Simulation summary

When an isolated neutral Na–Rh atom pair (lowest electronic state found, classical scattering by the repulsive part of the potential, Na striking Rh at rest, by laboratory energy) is calculated with scalar-relativistic r²SCAN (remark: not checked against measurements), the nuclear stopping cross-section S_n(E) at E = 122 eV is 122 eV Å², the nuclear stopping cross-section S_n(E) at E = 367 eV is 217 eV Å², the nuclear stopping cross-section S_n(E) at E = 1223 eV is 359 eV Å² and the nuclear stopping cross-section S_n(E) at E = 3670 eV is 510 eV Å².

We ran RPBE//rev-vdW-DF2 on cyclo[C(CCH2)CHCHCHCH] adsorbed on Al/Ir-terminated IrAl(110) (remark: the same calculation in rev-vdW-DF2 missed its lab check on binding energies) and found that its harmonic ΔG_ads at 200 °C, 10 Pa is 0.27 eV, its harmonic ΔG_ads at 300 °C, 10 Pa is 0.59 eV and its harmonic ΔG_ads at 400 °C, 10 Pa is 0.91 eV.

When cation-codoped polar orthorhombic ZrO2 containing Ga (6.25% of cation sites) and Nb (6.25% of cation sites) (stress-free, one quasi-random Zr28Ga2Nb2O64 cell, uniform polarization reversal with oxygen crossing the cation planes, through Pbcm) is calculated with r²SCAN+rVV10, the volume per cation at the transition state is 32.66 Å^3 and the calculated electronic band gap (at the transition state) is 3.71 eV.

When the reaction N-H* + SiH2I2 → N-SiH2I* + HI (first ligand exchange) on β-Si3N4(0001) with 6.0 NH2 and 6.0 NH per nm² (1.50 nm² cell) is calculated with rev-vdW-DF2//r²SCAN+rVV10 (remark: r2SCAN+rVV10 missed its lab check on barriers), the transition-state energy relative to the adsorbed state is 0.18 eV, the E_TS relative to separated reactants is -0.36 eV, the reverse reaction barrier relative to the adsorbed product state is 0.48 eV and the overall kinetic barrier for reaction and desorption (largest cumulative climb between any state and a later one) is 0.69 eV.

When the aqueous cleavage of the Hf-O bond of Hf(OH)3-OY(OH)2(H2O) (a cluster model of doped or mixed HfO2) by OH⁻ (3 further explicit waters, etchant at 1 mol/L, hydrolysis) is calculated with B3LYP-D4/C-PCM (remark: this method missed its lab check; the metal has fewer neighbors than in many solids, so may react far more easily than its film; the metal may hold too few waters; ωB97M-V's barriers on metals are below measured ones; forms with a further bridge, which can be much lower, were left out), the rise in G at 25 °C evaluated between the same two points as the ωB97M-V barrier is 52.1 kJ/mol.

We ran r2SCAN on the CsCl-type NiAl(110) / Al-terminated θ-CuAl2(110) junction (listed from the bottom up, matched at 7:4 surface cells, strained by up to 2.6%, close-packed rows parallel) (remark: this method missed its lab check; an idealized interface; a lower structure may exist) and found that its work of adhesion of CuAl2 on NiAl is 2.36 J m⁻².

When the reaction H(g) → H(surface) on 4H-SiC(0001), with one H on each top Si atom, after adsorbing 2.0 H per nm² (0.98 nm² cell) is calculated with r²SCAN+rVV10 (remark: this method missed its lab check on metals; a rebuilt layer, which a real surface needn't reach; on the hexagonally stacked one of this polytype's two terraces), the average reaction energy from zero to this coverage is -1.64 eV.

When the reaction AlH(CH3)Br* → Al(CH3)Br* + H* on Al-terminated Al3Ti(110) is calculated with harmonic transition-state theory on optB88-vdW//rev-vdW-DF2 (remark: the same calculation in rev-vdW-DF2 missed its lab check on barriers), the log10 of the forward rate constant in s⁻¹ at 200 °C is 11.2, the log10 of the forward rate constant in s⁻¹ at 300 °C is 11.6, the log10 of the forward rate constant in s⁻¹ at 400 °C is 11.8, the log10 k_b (s⁻¹ per site, unit coverages) at 300 °C is 11.7 and the log10 of the reactive sticking probability at 300 °C is 0.0.

We ran transition-state theory on PBEsol with r²SCAN+rVV10's prefactor on a single Mo adatom on Cu(100) with Al in a quarter of its top layer (remark: not checked against measurements; the added element's arrangement is assumed) and found that its hopping rate per path in the easiest direction at 25 °C is 17 s⁻¹, its hopping rate per path in the easiest direction at 100 °C is 3000 s⁻¹, its hopping rate per path in the easiest direction at 250 °C is 1.1e+06 s⁻¹ and its hopping rate per path in the easiest direction at 400 °C is 3e+07 s⁻¹.

We ran HSE06 on O-vacancy defect in a-In-Ga-Zn-O of metal composition In:Ga:Zn = 5:1:3 (atomic) (mean over 3 sites with 4 In around the O site) (remark: a learned potential made the glass; not checked against measurements; the RPA puts such levels lower in energy; leaves out sites that trap nothing; some of its traps are shallow in r2SCAN, and may ionise in a larger cell) and found that its (2+/0) level's depth below the conduction band minimum is -0.42 eV, its energy of the conduction band minimum relative to the (+2/0) transition level, after any downhill hop at each charge is -0.30 eV and its depth of the +2/0 charge-transition level below the conduction-band minimum, same site for both charge states is 0.03 eV.

We ran transition-state theory on HSE06-D3(BJ)//r²SCAN+rVV10 on the reaction O-H* + BuCN → O-(BuCN·H)* (BuCN = pentanenitrile) on amorphous SiO2 with 4.1 OH per 100 Å² of surface (1.45 nm² cell, gas at 10 Pa) (remark: r2SCAN+rVV10 missed its lab check on sticking probabilities; a lower path may exist; one patch of a glass that a learned potential made; the slab has a lower form) and found that its Arrhenius activation energy at 250 °C, relative to the adsorbed state is 1.89 eV, its log k (base 10, k in s⁻¹) for the surface reaction from the adsorbed state at 250 °C is -5.4, its log10 k_r (reverse reaction, k_r in s⁻¹) at 250 °C is 3.3 and its log10 of the forward turnover frequency in s⁻¹ at 250 °C, neglecting the reverse reaction is -7.5.

We ran HSE06 on hexagonal ReB2 in P63/mmc (remark: not checked against measurements) and found that its combined area of the spin-up and spin-down Fermi surfaces is 26.3 Å⁻², its average Fermi velocity is 10.0 ×10⁵ m/s and its Fermi-level DOS per atom is 0.163 states/(eV atom).

When the band of the bend of SiH bonded to two Cl and Ge (the lower in wavenumber of 2 such; one mode per cell) at the reacting site after the step SiH2Cl2(g) → SiHCl2* + H* (at two bonded surface atoms (bare Ge and bare Ge)) on otherwise hydrogen-covered silicon (110) face (1.3 nm² cell) is calculated with r²SCAN+rVV10 (remark: not checked against measurements; this method's intensities are noisy on Si and Ge, and weak ones by twofold or more; the product may have lower forms), the out-of-plane IR intensity per cell is 67 km/mol.

When the reaction Cl* + H* → HCl(g) (recombinative desorption) at neighbouring atoms of two dimers in one row (Si-Cl and Si-H) on H-covered silicon (001) surface with 2×1 periodicity, apart from the reaction site, containing one subsurface P atom just under the reaction site (2.36 nm² cell) is calculated with RPBE//r²SCAN+rVV10 (remark: r2SCAN+rVV10 missed its lab check on barriers), the forward activation energy is 1.69 eV, the reverse reaction barrier relative to the adsorbed product state is -0.05 eV and the overall kinetic barrier for reaction and desorption (largest cumulative climb between any state and a later one) is 1.75 eV.

We ran r²SCAN+rVV10 on the reaction La(py)2* + 3 Cl* → La vacancy + LaCl3(py)2(g) (py = pyridine) at a top La atom (originally bonded to 8 Cl) on LaCl3(10-10) (1.96 nm² cell) (remark: not checked against measurements; a state may be metastable) and found that its etch product desorption energy is 4.23 eV.

When Ta(NtBu)(NEt2)3 adsorbed on bare Mo(110) (coverage 0.65 per nm², intact) is calculated with r²SCAN+rVV10 (remark: this method missed its lab check), the adsorption energy, defined as E(adsorbate/surface) − E(surface) − E(free adsorbate) is -3.55 eV.